{"formula": "Mg3Al14O24", "sg": "Cm", "case": "O vacancy, site 2a at 0.27 0 0.63", "xc": "r²SCAN with HSE06 band edges", "remark": "further charges may be stable", "zero phonon line (electron capture at charge +2) [eV]": 3.54, "relaxation energy (electron capture at charge +2) [eV]": 1.57, "mean phonon energy (electron capture at charge +2) [meV]": 61, "lower bound on the Huang Rhys factor (electron capture at charge +2)": 25.6, "classical barrier to nonradiative capture (electron capture at charge +2) [eV]": 0.62, "emission peak if radiative (electron capture at charge +2) [eV]": 1.97}
{"formula": "La2 O6 Rh1 Y1", "sg": "P21/c", "case": "Y vacancy", "xc": "r²SCAN with HSE06 band edges", "remark": "further charges may be stable", "emission width at 300 K (electron capture at charge -2) [eV]": 0.51}
{"formula": "Be1 Cd3 Se4", "sg": "P-43m", "case": "Se on the Cd site", "xc": "r²SCAN+rVV10 with HSE06 band edges", "zero phonon line (hole capture at charge -2) [eV]": 1.53, "relaxation energy (hole capture at charge -2) [eV]": 0.46, "mean phonon energy (hole capture at charge -2) [meV]": 19, "lower bound on the Huang Rhys factor (hole capture at charge -2)": 23.6, "classical barrier to nonradiative capture (hole capture at charge -2) [eV]": 0.63, "emission peak if radiative (hole capture at charge -2) [eV]": 1.07}
{"formula": "Er2 Rh3 Si1 (10-11)", "sg": "R-3m", "case": "terminated by half a layer of Rh over Er", "xc": "DFT-r2SCAN", "outer atoms move out from slab middle (Rh) [Å]": -0.16}
{"formula": "PdIBr4", "sg": "P-1", "xc": "r²SCAN+rVV10", "layer electron affinity [eV]": 5.62, "layer thickness between outermost nuclei [Å]": 5.46, "layer spacing in the crystal [Å]": 8.40, "shortest contact between layers [Å]": 3.53}
{"formula": "Ga1 N2 Zr4 (100)", "sg": "Cmcm", "case": "terminated by Ga1 N2 Zr4 over Ga1 N2 Zr4", "xc": "DFT-r2SCAN", "surface energy [J/m2]": 2.13}
{"formula": "L21 YAg2In (110)", "case": "terminated by YAg2In over YAg2In", "xc": "DFT-r2SCAN", "tensile surface stress averaged over directions [N/m]": 1.7}
{"formula": "4H-carborundum", "case": "W at the C position, 2b site (1/3, 2/3, 0.44)", "xc": "DD-RSH-CAM", "remark": "further charges may be stable", "emission width at 300 K (hole capture at charge 0) [eV]": 0.35}